Calculated properties

[HSE06] trigonal CaNi4S2O6 in No. 164: atomic volume = 12.6 Å3/atom